Simulation summary

Within scalar-relativistic ωB97M-V, the Al–Cs pair (neutral atoms, isolated) (state: lowest found, energy reference: free atoms) (remark: not checked against measurements) is found to have an interatomic potential energy U(r) at r = 2 Å of 4.912 eV, an interatomic potential energy U(r) at r = 2.2 Å of 2.438 eV, an interatomic potential energy U(r) at r = 2.4 Å of 1.055 eV, an interatomic potential energy U(r) at r = 2.6 Å of 0.265 eV and an interatomic potential energy U(r) at r = 2.8 Å of -0.168 eV. an isolated pair of neutral Li and Si atoms (lowest electronic state found, relative to the separate atoms) was studied in scalar-relativistic Hartree-Fock (remark: not checked against measurements), where its interatomic potential energy U(r) at r = 2 Å equals -0.780 eV.